Simulation summary

| Formula | Symmetry | System | Theory | Remark | Mean electron effective mass [m_e] |
|---|---|---|---|---|---|
| Fe₄Sb₄Se₃S | P1, #1 | under an applied pressure of 20 GPa | GGA-PBEsol | doubtful | 0.80 |
| PbCdZn₂Se₄ | P3m1, #156 | - | r²SCAN | - | 0.75 |
| Rb2Al2As2O | C2/m | - | r²SCAN | - | 0.36 |
| PbCdS₂ | P3m1, #156 | - | r²SCAN | - | 0.42 |
| SrAuO₂ | C2/m, #12 | under uniaxial strain of -1.5% in the [010] direction, other dimensions fixed | GGA-PBEsol | - | 0.47 |
| CuPO₃ | P4₂/mnm, #136 | - | GGA-PBEsol | - | 0.51 |
| ScCa₂TaO₆ | Fm3̄m, #225 | in the ScPb₂TaO₆ lattice | HSE06 | - | 0.56 |
| CdHgS₂ | Pna2₁, #33 | -0.75% biaxial strain parallel to (001) | HSE06 | - | 0.12 |
| Cd2InSbO6 | R3 | +0.75% uniaxial strain along [0001] | r²SCAN | - | 0.19 |
| HgGeTeO6 | P312 | - | r2SCAN-L | - | 0.21 |
| CTe₂ | P4₂/mnm, #136 | - | r2SCAN+rVV10 | - | 0.61 |
| LaSF | P4/nmm | +0.5% biaxial strain in the (001) plane | GGA-PBEsol | - | 0.44 |
| Y₄Hf₃Zr₃O₁₈ | Cm, #8 | under an applied pressure of 2.5 GPa | BEEF-vdW | doubtful | 1.03 |
| Ca₃AsBrCl₂ | P4/mmm, #123 | - | revTPSS | - | 0.40 |
| MgCd₂HgSTe₃ | Pm, #6 | - | r2SCAN+rVV10 | - | 0.08 |
| α-cristobalite GeO₂ | - | - | HSE06 | - | 0.44 |
| Y₆IrO₁₂ | R3̄, #148 | uniaxial [0001] strain of +1.5% | GGA-PBEsol | doubtful | 1.85 |
| C₄O₆ | P2₁/c, #14 | - | LMBJ | doubtful | 5.74 |
| Sr₂LuFeO₆ | Fm3̄m, #225 | - | r²SCAN | - | 0.87 |
| C₆H₇N₃O₃ | P2₁/c, #14 | (001) plane strained biaxially by +1.6%, remaining dimensions unchanged | optB88-vdW | doubtful | 5.05 |
| InAl₄PSb₄ | I4̄, #82 | under an applied pressure of 1 GPa | BLYP+D3 | - | 0.08 |
| Rb₂GeBr₃Cl₂I | Cm, #8 | - | HSE06 | - | 0.34 |
| GdLa2O4Cl | P4/mmm | - | HSE06 | - | 0.59 |
| Cs₂LaYO₄ | P2/m, #10 | - | r²SCAN | - | 0.51 |